{"compound": "wet-etch step in which HF in water breaks the In-P bond of the InP cluster model In(OH)2(H2O)-PH2", "system": "4 extra explicit H2O, [etchant] = 1 M, incoming ligand coordinates to the metal first", "method": "r2SCAN-D4/SMD//B3LYP-D4", "remark": "this method missed its lab check; the metal has fewer neighbors than in many solids, so may react far more easily than its film; the metal may hold too few waters; ωB97M-V's barriers on metals are below measured ones", "largest free energy barrier at 25 °C measured from the reactants or any preceding on- or off-pathway minimum [kJ/mol]": 71.1, "log10 of the Eyring rate constant per bond (s⁻¹) at 25 °C and 1 M etchant": 0.3}
{"compound": "aqueous cleavage of the Zn-O bond of Zn(OH)(H2O)2-OIn(OH)2(H2O) (a cluster model of an oxide of In, Ga, Zn or Sn, such as IGZO or ITO) by HF with H3O⁺", "system": "+3 explicit H2O, 1 M etchant in already associated form, alternative to the lowest route found, entering ligand binds the metal first", "method": "LC-ωPBE-D3(BJ)/SMD//B3LYP-D4", "remark": "this method missed its lab check; the metal has fewer neighbors than in many solids, so may react far more easily than its film; the metal may hold too few waters; ωB97M-V's barriers on metals are below measured ones; forms with a further bridge, which can be much lower, were left out", "Gibbs energy of activation at 25 °C taken as the largest increase from the reactants or any preceding minimum [kJ/mol]": 26.2}